Simulation summary

compound  symmetry  method  result
Al5 Ti3  Fmm2, No. 42  HSE  mean density of states in a window of roughly ±0.2 eV centred on EF 0.625 states/eV per atom
Al1 As4 Ga2 In1  Amm2, No. 38  PBEsol+D3(BJ)  calculated electronic band gap 0.50 eV